Task: estimate the r²SCAN+rVV10 result for a bilayer of H-WSTe (S-W-Te from the bottom) on H-WSTe (Te-W-S from the bottom) sliding from AbA BcB to AbA CaC stacking (sites lettered from the bottom, anions in capitals) (remark: not checked against measurements).
Answer: sliding barrier per area ΔE/A 1.782 meV/Å², maximum interlayer shear stress 465 MPa, monolayer 2D elastic constant C11 125.8 N/m and monolayer 2D elastic constant C12 21.8 N/m

Task: estimate the r²SCAN+rVV10 on rescaled r²SCAN geometries result for migration of the bromine interstitial in IrSi (iridium monosilicide) in Pnma, #62 (at rest Br takes a site of Si and pushes that atom out) (remark: not checked against measurements; the lowest interstitial has a host atom off its site, which may take a high barrier to reach; the small cell strains the interstitial, raising its energy; the small cell strains the saddle, raising its energy).
Answer: E<sub>m</sub> along [010] (no ZPE) 1.54 eV and activation energy for migration parallel to [010] including r2SCAN zero-point energy 1.53 eV

Q: What does r²SCAN on r²SCAN+rVV10 geometries give for a free-standing (100) film of 6 cation layers cut from polar orthorhombic (Pca21) ZrO2 (polar axis c, 1×2 cell, bare, doped with 2 Nd for Zr and 1 O vacancy per 51 Å² cell, dopants in the second cation layer) (remark: not checked against measurements)?
A: The E<sub>sol</sub>(Nd), hexagonal Nd<sub>2</sub>O<sub>3</sub> consumed, monoclinic ZrO<sub>2</sub> released is 0.662 eV per Nd and the change in vacuum-level offset upon doping (face nearer the dopants minus far face) is -0.67 eV.

Q: What does r²SCAN+rVV10 give for an In atom (in C5H13InNO; bonded to C and O, and to 2 O of the surface) of the adsorbed product of the step O-InMe(dmp)* + H2O → O-In(OH)(dmp)* + CH4 (earlier: InMe2(dmp) binds at O-H and loses Me as CH4; dmp = 3-dimethylaminopropyl) on hydroxylated wurtzite ZnO(0001), with 5.6 bridging OH per nm² (coverage 0.92 per nm²) (remark: the slab has an unscreened polarization field; the product may have lower forms)?
A: The d(In–C) is 2.17 Å, the d(In–O) is 2.29 Å, the min. In-O bond length (to surface) is 2.05 Å, the maximum bond length r<sub>max</sub>(In–O_surf) is 2.11 Å and the z coordinate relative to the highest non-hydrogen atom of the slab without adsorbate is 1.5 Å.

Task: estimate the DFT-HSE06 result for near-interface O interstitial in SiO<sub>2</sub>/Si(001) (0.4 Å into the Si from interface 1, bonded to 2 Si at charge +2, bonded to 2 Si at charge -2) (remark: one site in one model; its rebonding leaves an atom further out short of a bond).
Answer: net spin moment of the cell at charge -2 0.00 Bohr magnetons, minimum bond length at the O atom (O–Si bond), charge state -2 1.596 Å and IAO charge of the O atom, charge state -2 -0.93 e

Task: estimate the DFT-r2SCAN result for a pair made of a silver substitutional on cadmium and a phosphorus substitutional on tellurium in cubic cadmium telluride (charge -1, C3v symmetry, atom: the defect's P, with 1 Ag and 3 Cd as neighbours) (remark: a nearby empty level may soften the modes too much).
Answer: Einstein wavenumber ν̃_E in the stiffest direction with the remaining atoms held fixed 266 cm⁻¹, Einstein wavenumber along the intermediate principal axis (all other atoms fixed) 259 cm⁻¹ and Einstein wavenumber along the softest principal axis (all other atoms fixed) 219 cm⁻¹

Q: What does PBEsol (partly with r²SCAN force constants) + T-matrix and Boltzmann transport give for an antimony substitutional on zinc in ZnInGaO<sub>4</sub> (indium gallium zinc oxide) in R3m, #160 (ordered model, charge +3, no free-carrier scattering, 1e20 defects/cm³) (remark: the same calculation in r2SCAN missed its lab check on dopants that give free carriers; the defect's scattering is probably a little low; the real, disordered material conducts heat much less well)?
A: The ⟨τ<sub>ph</sub>-def⁻¹⟩ at 0.5 THz (IFC perturbation only) is 0.047 ns⁻¹ and the ⟨τ<sub>ph</sub>-def⁻¹⟩ at 1 THz (IFC perturbation only) is 1.0 ns⁻¹.

Q: What does DFT-r2SCAN give for an O atom (bonded to 1 Ga and 2 Zn; 2.69 Å from the defect) at an O vacancy (charge +2; the missing O was bonded to 2 Ga and 1 Zn; nearest metals Ga at 1.9 Å, Zn at 2.2 Å, Zn at 3.3 Å, Zn at 3.5 Å and Zn at 3.5 Å) in amorphous Ga-Zn oxide (Ga:Zn = 1:5) (remark: not checked against measurements; a learned potential made the glass; includes a lasting rearrangement of the glass; without the cell's charged background, about 0.2 eV higher per unit of positive charge; with the core hole its sign may differ)?
A: The O 1s BE shift (initial state only) vs. mean O BE of the defect-free film is -0.12 eV and the ΔE<sub>B</sub>(O 1s, initial state) with respect to the same site in the defect-free cell is 0.51 eV.

Task: estimate the r²SCAN+rVV10 result for Si(100)-(2×1) with one Br on each dimer atom and adsorbed CF<sub>2</sub> (coverage 0.85 per nm², intact) (remark: not checked against measurements; at best metastable, as a reacted form is lower in r2SCAN+rVV10).
Answer: adsorption energy, defined as E(adsorbate/surface) − E(surface) − E(free adsorbate) -0.17 eV

Task: estimate the ωB97M-V//ωB97X-D3(BJ) result for the gas-phase dissociation ZrH(iPr)3⁺ (rearranged) → Zr(iPr)3⁺ (rearranged) + H (remark: not checked against measurements).
Answer: E<sub>diss</sub> at 0 K 1.17 eV

Q: What does PBEsol on rescaled r²SCAN geometries give for an excess helium atom in a-Ti<sub>42</sub>Si<sub>8</sub>N<sub>50</sub> (in one cell, at the highest saddle of the easiest endless path, with nearby atoms Ti 1.80, N 1.97, Ti 2.07, Ti 2.11 Å away, without zero-point energy) (remark: not checked against measurements; a cell of the glass isn't fully settled; the settled glass's own saddles weren't calculated, which makes the barrier unsure; for H in metallic glasses such barriers are mostly above the measured ones; a learned potential made the glass)?
A: The activation energy of permeation per atom, from He gas is 2.77 eV and the energy barrier to diffusion E<sub>diff</sub> is 2.34 eV.

Q: What does r²SCAN+rVV10 give for a shorted metal-ferroelectric-metal structure of Pca2_1 Hf<sub>0.5</sub>Zr<sub>0.5</sub>O<sub>2</sub>(001) with O-terminated RuO<sub>2</sub>(100) as top and bottom electrodes (8 cation planes thick, ordered alloy, rutile RuO2 strained to fit the film, abrupt single-domain model, polarization counted from cubic fluorite, with 1/2 N added for each outermost cation at its top interface, polarized away from the top interface, at the interface that the polarization points away from) (remark: not checked against measurements; the film reconstructed here)?
A: The 2D density of Hf(film)···O(electrode) close contacts is 5.0 per nm², the minimum distance between Hf in the film and O in the electrode is 2.19 Å, the average Hf(film)–O(electrode) contact distance is 2.39 Å, the 2D density of Zr(film)···Ru(electrode) close contacts is 6.3 per nm², the minimum distance between Zr in the film and Ru in the electrode is 3.06 Å and the average Zr(film)–Ru(electrode) contact distance is 3.35 Å.